Simulation summary

Calculations on Sc2Pt7RhIn6 (space group Pm, #6) with PBEsol+DMFT yield a calculated VBM–CBM gap of 0.00 eV.